crystal & symmetry & system & method & remark & result \\
\hline
Li$_{2}$InGaTe$_{4}$ & I$\bar{4}$, #82 & 8 GPa & MS0 & - & computed band gap 1.90 eV \\
AgCu$_{3}$ & Pmmm, #47 & - & HSE06 & doubtful: it includes the strain energy of another functional's geometry & formation energy 0.07 eV per atom \\
Li$_{2}$Pb$_{2}$S$_{3}$ & C2/m, #12 & - & HSE06 & - & volume 23.2 Å³ per atom \\
Ba2MgCl6 & P-62m & - & TASK & - & computed smallest direct gap 5.385 eV \\